First-principles data

PBEsol run on KCN6O2 (P-1) finished: formation energy per atom = -0.12 eV atom⁻¹
PBEsol run on YAgSe2 (P-3m1) finished: formation energy per atom = -1.20 eV atom⁻¹
PBEsol run on HoTiGe (P4/nmm) finished: formation energy per atom = -0.70 eV atom⁻¹
PBEsol run on Ru2Sn3Pb (Fmm2) finished: formation energy per atom = -0.07 eV atom⁻¹